{"compound": "Sb2ScBiSe3Te3", "space_group": "Pm, monoclinic", "method": "HSE06+D3", "ΔH_mix relative to Sb2Sc2Se3Te3 (R3m) and Sb2Bi2Se3Te3 (R3m) [meV per atom]": -8.333}